Task: estimate the PBE result for ScGaAlInO6 in R3, #146 (remark: doubtful: it includes the strain energy of another functional's geometry).
Answer: energy of mixing from ScGaAl2O6 and ScGaIn2O6 in the R3 structure 28.90 meV/atom

Q: What does PBE+D3 give for the (101) surface of KAlTe2 in I4/mcm (5.3 Å film) (remark: doubtful: it includes the strain energy of another functional's geometry)?
A: The surface energy is 0.25 J/m².